DFT results

[HSE06] near-interface N vacancy in Si2N2O/Si(001), 1.7 Å into the amorphous Si2N2O from interface 2, at a site bonded to 3 Si (remark: one site in one model): total spin moment in charge state +1 = 0.00 Bohr magnetons, closest Si–Si distance across the vacancy at charge +1 = 2.38 Å